DFT results

formula  case  theory  remark  result
H-covered Si(110) surface, apart from the reacting sites  reaction H2S(g) → SH* + H* (dissociative adsorption) at two bonded surface atoms (bare Si and bare Si), surface cell area 1.25 nm²  r2SCAN+rVV10  -  zero-point energy correction to the activation energy from the adsorbed state -0.08 eV; ΔZPE of the transition state relative to the separated reactants 0.01 eV; ΔZPE_ads before reaction 0.09 eV; zero-point vibrational energy (ZPVE) correction to the reaction energy of the product relative to the separated reactants 0.08 eV
α-cristobalite SiO2(101) terminated by 4.9 non-geminal single silanol groups per nm²  reaction O-SiMe3* + ZrCp(NMe2)3 → O-Zr(C5H5)(NMe2)2* + SiMe3(NMe2) (inhibitor's displacement; following O-H* + SiMe3(NMe2) → O-SiMe3* + HNMe2; the grafted Si is bonded to one O of the surface), surface cell area 1.63 nm²  r2SCAN+rVV10  -  zero-point energy correction to the activation energy from the adsorbed state -0.04 eV; ΔZPE of the transition state relative to the separated reactants -0.04 eV; ΔZPE_ads before reaction 0.00 eV; zero-point energy correction to the reaction energy from the separated reactants to the separated products 0.00 eV
hydrogen-terminated (100) surface of Si0.5Ge0.5 (2×1 reconstruction, one H per dimer atom)  reaction Si-H* + AlMe2(OiPr) → Si-AlMe(OiPr)* + CH4 (ligand exchange on a hydrogen-ended surface), surface cell area 1.22 nm²  r2SCAN+rVV10  one random arrangement of the alloy  zero-point energy correction to the activation energy from the adsorbed state -0.03 eV; ΔZPE of the transition state relative to the separated reactants -0.01 eV; ΔZPE_ads before reaction 0.02 eV; zero-point energy correction to the reaction energy from the separated reactants to the separated products 0.07 eV
Mo(110) with 3.6 F per nm² on its terrace  etch step *MoO + *F → MoOF(g) (the Mo is an adatom, and takes F from the terrace), 1.12 nm² cell  r2SCAN+rVV10  -  ΔZPE of the barrier -0.01 eV
hydroxylated m-HfO2(-111) (2.3 terminal OH nm⁻², 2.3 bridging OH nm⁻²)  reaction O-H* + Si2Cl6 → O-Si(SiCl3)Cl2* + HCl (first ligand exchange; SiCl3 = trichlorosilyl), surface cell area 1.31 nm²  r2SCAN+rVV10  the saddle may be that of another motion  zero-point correction to the activation barrier (from an intermediate) -0.11 eV; ΔZPE of the transition state relative to the separated reactants 0.04 eV
AlN(0001), with NH2 on three in four of the top Al atoms and NH3 on the rest  etch step *Al + *NH2 + HI(g) → *Al-I + NH3(g) (HI turning NH2 into NH3), 1.00 nm² cell  r2SCAN+rVV10  the polar slab has an unscreened field; the saddle covers only a later part of the step; the saddle may be that of another motion  zero-point correction to the activation barrier (from the start of the path) -0.05 eV; ZPE(TS) − ZPE(separated reactants) 0.19 eV
H-terminated Ge(110) (one H per surface Ge atom)  etch step (*Ge)(*GeH)2GeH + H2O(g) + NH3(g) → (*Ge)(*GeH)2Ge(OH) + H2(g) + NH3(g) (H2O replacing H, with NH3 as the proton's relay), 1.36 nm² supercell  r2SCAN+rVV10  -  ZPE correction to the activation energy from the adsorbed state -0.06 eV; ZPE(TS) − ZPE(separated reactants) 0.07 eV; zero-point contribution to the pre-reaction co-adsorption energy of the two molecules 0.12 eV; zero-point energy correction to the reaction energy from separated reactants to separated products -0.15 eV
bilayer-stepped 4H-SiC(000-1), otherwise H-saturated  reaction SiCl4(g) → SiCl3* + Cl* (dissociative adsorption; SiCl3 goes to the C atom and Cl to the Si atom) at an atom of a step's edge and a top atom bonded to it (bare Si and bare C), surface cell area 2.62 nm²  r2SCAN+rVV10  -  zero-point energy correction to the activation energy from the adsorbed state 0.00 eV; ΔZPE of the transition state relative to the separated reactants 0.02 eV; ΔZPE_ads before reaction 0.02 eV; zero-point vibrational energy (ZPVE) correction to the reaction energy of the product relative to the separated reactants 0.05 eV
β-Si3N4(0001) (NH2: 6.0/nm², NH: 6.0/nm²)  reaction N-H* + SiH2(NEt2)2 → N-SiH(NEt2)2* + H2 (first ligand exchange), 1.50 nm² surface cell  r2SCAN+rVV10  -  zero-point energy correction to the activation barrier from the adsorbed state -0.10 eV; zero-point energy of the transition state relative to that of the isolated reactants -0.11 eV; ZPE correction to E_ads (before reaction) 0.00 eV; zero-point energy correction to the reaction energy (separated reactants to separated products) -0.23 eV
otherwise H-covered diamond(111)  reaction CH3* → CH2* + H* (decomposition of an adsorbed fragment; the group's H moves to a surface C atom that is two bonds from its site) at two neighbouring top atoms (C-CH3 and bare C), 0.88 nm² surface cell  r2SCAN+rVV10  -  zero-point correction to the activation barrier -0.15 eV; zero-point correction to the reaction energy -0.06 eV
hydroxylated wurtzite ZnO(0001), with 5.6 bridging OH per nm²  reaction O-H* + GaEt3 → O-GaEt2* + C2H6 (first ligand exchange), 1.08 nm² cell  r2SCAN+rVV10  the polar slab has an unscreened field  zero-point correction to the activation barrier (from an intermediate) -0.13 eV; ΔZPE of the transition state relative to the separated reactants 0.04 eV; ΔZPE_ads before reaction 0.06 eV; zero-point energy correction to the reaction energy from the separated reactants to the separated products 0.07 eV
Br-covered Ir(111) (1.0 Br atoms per nm² on the terrace)  etch step *IrBr + *Br → IrBr2(g) (the Ir is an adatom, and takes Br from the terrace), surface unit cell of 1.02 nm²  r2SCAN+rVV10  the saddle may be that of another motion  ΔZPE of the barrier -0.01 eV